DFT results

Calculations on the reaction O-Al(acac)2* + H2O + H2O → O-Al(OH)(acac)* + Hacac + H2O (co-reactant's ligand exchange; following O-H* + Al(acac)3 → O-Al(acac)2* + Hacac; the grafted Al is bonded to one O of the surface) on α-cristobalite SiO2(101) with 4.9 single silanols per nm² (1.63 nm² cell) with HSE06-D3(BJ)//r2SCAN+rVV10 (remark: r2SCAN+rVV10 missed its lab check on barriers; no saddle was found) yield an activation barrier (from the adsorbed state) of 1.79 eV and an overall barrier (largest rise from any state to a later one, desorption included) of 1.79 eV.